We ran LAK on r2SCAN geometries on an O atom (bonded to 3 Ga; to 3 Ga and 1 Zn without the defect; 3.07 Å from the defect) at an O vacancy (charge +2; the missing O was bonded to 1 In and 2 Ga; nearest metals Ga at 2.4 Å, In at 2.5 Å, Ga at 2.9 Å, Ga at 2.9 Å and Ga at 3.3 Å) in a-InGaZnO (In:Ga:Zn = 1:4:1) (remark: such values missed their lab check; a learned potential made the glass) and found that its ¹⁷O NMR quadrupolar coupling parameter C_Q is 4.40 MHz. When rock-salt-structured MgO with Mg-site Be substitution (4 in 16 f.u.) (one quasi-random cell, (001) film clamped to the lattice of TiN, space group P1, pseudocubic axes a ≤ b, single domain at 0 K and fixed strain) is calculated with PBEsol (remark: not checked against measurements; r2SCAN+rVV10 misses the rise in permittivity seen in real (Be,Mg)O films), the relative permittivity normal to the film between −1 and +1 MV/cm is 10.0, the induced out-of-plane polarisation at a field of 1 MV/cm is 0.80 μC cm⁻² and the capacitive energy density at 1 MV/cm (E ⊥ film plane) is 0.40 J/cm³. When a pair of neutral Pd and Au atoms in vacuum (lowest state found, head-on (180° c.m. scattering), c.m. energies) is calculated with scalar-relativistic Hartree-Fock (remark: not checked against measurements), the r_min(E = 1000 eV) is 0.745 Å and the r_min(E = 3000 eV) is 0.548 Å. When interstitial F in tetragonal PbTiO3 [P4mm] is calculated with DD-RSH-CAM (remark: a lower state may be missing; not converged with the cell's size; a charge may not be stable; the guest may have taken a host atom's site; this method missed its lab check), the E(3+/2+) - E_VBM is 0.03 eV and the E_CBM - E(3+/2+) is 3.85 eV. We ran RPBE on an adatom of silicon on the Si-terminated (010) facet of ZrSi in the CrB structure (unreconstructed, termination with the lowest surface energy) (remark: the same calculation in r2SCAN missed its lab check on pure metals' adatoms) and found that its migration energy barrier in the [001] direction is 0.90 eV, its diffusion activation energy parallel to [001], including the defect formation energy, for the stoichiometric crystal at 300 °C is 1.36 eV, its migration energy E_m for motion across [001] is 0.90 eV and its total activation energy of diffusion (E_form + E_mig), direction perpendicular to [001], stoichiometric crystal at 300 °C is 1.36 eV. We ran r2SCAN on HSE06 geometries on a vacancy of O in alpha-quartz SiO2 [P3221] (charge +1, spin 1/2, about C1 symmetry, nucleus: O with 2 Si at 1.61 to 1.62 Å, 1.62 Å from the atom with the most spin, the 3rd highest in isotropic coupling's size of 3 such) (remark: this charge is never the stable one) and found that its ¹⁷O quadrupolar coupling constant C_Q is -4.91 MHz and its spin density integrated over the atom's Voronoi cell is 0.076 electrons. We ran r2SCAN + T-matrix and Boltzmann transport on a substitutional Ga impurity at the Zn site in zinc oxide (1×10²⁰ cm⁻³ of defects in the +1 charge state, neglecting phonon-carrier scattering) (remark: this method missed its lab check on dopants that give free carriers; the defect's scattering is probably a little low; the longest shear waves are probably too slow) and found that its mean phonon-defect scattering rate at 0.5 THz (force-constant perturbation only) is 0.0091 ns⁻¹ and its mean phonon-defect scattering rate at 1 THz (force-constant perturbation only) is 0.12 ns⁻¹. When CH3C(CH)CH2* on Al/Sc-terminated Al3Sc(111) is calculated with rev-vdW-DF2 (remark: this method missed its lab check), the formation energy ΔE_f with respect to gaseous CH4 and H2 is 3.08 eV. We ran HSE06 (partly with r2SCAN force constants) + T-matrix and Boltzmann transport on a substitutional Be impurity at the Ga site in indium gallium zinc oxide [R3m, #160] (ordered structure, charge state -1, phonon-carrier scattering neglected, defect concentration 1×10²⁰ cm⁻³, directionally averaged) (remark: the same calculation in r2SCAN missed its lab check on dopants that give free carriers; the real, disordered material conducts heat much less well) and found that its κ_L (300 K, defect mass perturbation only) is 24.6 W m⁻¹ K⁻¹. When K on C's site in 4H-SiC [P63mc] (on the 2b site with 4 Si neighbours at a mean 1.88 Å) is calculated with DD-RSH-CAM, the K–Si nearest-neighbour bond length for charge +5 is 2.56 Å, the off-centre displacement of the K atom at charge +5 is 0.05 Å, the K–Si nearest-neighbour bond length for charge +4 is 2.58 Å, the off-centre displacement of the K atom at charge +4 is 0.03 Å, the K–Si nearest-neighbour bond length for charge +3 is 2.60 Å and the off-centre displacement of the K atom at charge +3 is 0.09 Å. We ran DD-PBE0 on HSE06 geometries on a pair made of a substitutional In atom and a substitutional In atom in silicon (charge -1, spin 1/2, about D3d symmetry, nucleus: In with 3 Si at 2.51 Å and 1 In at 2.78 Å, part of the defect and with the most spin, mean of 2 alike) and found that its spin density integrated over the atom's Voronoi cell is 0.236 electrons. When an F atom (bonded to Si; F-Si 1.60 Å; one of 3 alike) of intact adsorbed SiF4 on amorphous Si3N4 with 4.3 NH2 and 4.3 NH per nm² (coverage 0.86 per nm²) is calculated with r2SCAN+rVV10 (remark: one small patch, and a learned potential made the glass; the surface is metastable, as it has a lower form; at best metastable, as a reacted form is lower), the vertical offset Δz from the highest non-H atom of the pre-adsorption surface is -1.0 Å. When the gas-phase reaction Ga(OMe) → Ga + OMe is calculated with a collision-limit estimate on r2SCAN-D4//PBE0-D3(BJ) (remark: not checked against measurements), the upper limit of log10 k∞ (k∞ in s⁻¹) at 200 °C is -26.5, the upper limit of log10 k∞ (k∞ in s⁻¹) at 300 °C is -19.1 and the upper limit of log10 k∞ (k∞ in s⁻¹) at 400 °C is -13.9. When B substituting for Si at the tetragonal MoSi2(110)/Ti-terminated TiN(111) coincidence interface (Si replaced by a solute atom 0.6 Å from the interface, coverage one solute per 0.71 nm², 4 and 9 surface cells matched, relative rotation 0.1°, TiN strained 0.9% and 0.6%) is calculated with r2SCAN (remark: not checked against measurements; an idealized interface, with no sites tried inside the TiN), the solute segregation energy, referenced to a substitutional site in bulk MoSi2 (negative values favour segregation) is -0.47 eV. We ran r2SCAN+rVV10 with HSE06 band edges on a substitutional Sb impurity at the Mo site in 2H-molybdenum ditelluride (remark: a charge may not be stable; this method missed its lab check on levels) and found that its ZPL of the conduction-band-to-defect transition (initial charge state 0) is 0.64 eV. When a substitutional Rh impurity at the In site in bixbyite indium oxide [Ia-3, #206] (charge q = 0, host site In (CN 6, d(In–O) = 2.18 Å)) is calculated with r2SCAN, the O Bader charge averaged over 6 atoms located 2.1 Å from the center of the defect is -1.18 e, the In Bader charge averaged over 6 atoms located 3.3 Å from the center of the defect is 1.92 e and the In Bader charge averaged over 3 atoms located 3.8 Å from the center of the defect is 1.93 e. We ran scalar-relativistic LDA on an isolated pair of neutral Ca and In atoms (lowest electronic state found, head-on collision, by centre-of-mass energy) (remark: not checked against measurements) and found that its r_min(E = 1000 eV) is 0.598 Å and its r_min(E = 3000 eV) is 0.4074 Å. When gaseous TaHF2 (name: difluorohydridotantalum) is calculated with ωB97M-V without VV10//ωB97X-D3(BJ) (remark: a ground state's spin is unsure), the dipole moment μ is 0.70 D. When LuPtGe [Pnma] (r2SCAN structure, axes b < a < c) is calculated with r2SCAN + Boltzmann transport with a constant relaxation time (remark: this method missed its lab check on Hall coefficients for a constant mean free path; so anisotropic that a polycrystal's value can lie far from the mean), the weak-field ordinary Hall coefficient at 295 K with the magnetic field along the a axis is 7.27 ×10⁻¹⁰ m³/C, the low-field ordinary Hall constant at 295 K for a field applied along the b direction (positive if hole-like) is 1.51 ×10⁻¹⁰ m³/C, the ordinary weak-field Hall coefficient at 295 K with the field along the c axis (negative for electron-like carriers) is 3.50 ×10⁻¹⁰ m³/C and the ordinary Hall coefficient R_0 in the weak-field limit at 295 K, averaged over directions (negative for electron-like carriers) is 4.09 ×10⁻¹⁰ m³/C. We ran one-shot HSE06 on r2SCAN+rVV10 orbitals and geometries on an isolated slab with 8 metal-atom layers built from bulk ferroelectric Pca21 Hf0.5Zr0.5O2 in the (110) orientation ([001] polar axis, Hf and Zr on alternating atomic planes, NH3 adsorbed on both surfaces at 1 per 37 Å² each) (remark: this method missed its lab check; sensitive to the arrangement of H; the k-mesh can miss a band edge) and found that its ionisation energy from the bulk band edge (mean of both faces) is 6.95 eV. We ran ωB97M-V/SMD//B3LYP-D4 with 12 explicit outer waters on the reaction of [Zn(C3H4N2)(H2O)5]²⁺ with C3H4N2 in water to give [Zn(C3H4N2)2(H2O)4]²⁺ and H2O (ligand, in any protonation state: imidazole) (remark: this method missed its lab check; the method's mean absolute error on like measurements is 1.8 log units) and found that its log₁₀ K_bind (25 °C) is 3.9 and its standard Gibbs free energy of reaction at 25 °C is -22.3 kJ mol⁻¹. When the surface step SiCl3N(CH3)2(ads) → SiCl2N(CH3)2(ads) + Cl(ads) on CsCl-structured RuSi(110) with mixed Ru/Si termination is calculated with RPBE//rev-vdW-DF2 (remark: not checked against measurements), the reaction energy relative to isolated adsorbed species, without coadsorbate interactions is -0.57 eV. We ran rev-vdW-DF2 on the elementary step CCHCC* → CHC* + C2* on CoAl(110) with mixed Al/Co termination (remark: not checked against measurements; the program warned about an electronic state) and found that its reaction energy relative to isolated adsorbed species, without coadsorbate interactions is 0.45 eV. When a substitutional Na impurity at the Hf site in monoclinic hafnium oxide [P21/c, #14] (net magnetization 1 μB (q = 0), 0 μB (q = -1), metastable geometry for q = 0) is calculated with r2SCAN (remark: such barriers missed their lab check, and real ones can be far lower), the classical electron capture barrier at charge 0 from the configuration coordinate diagram is 2.02 eV.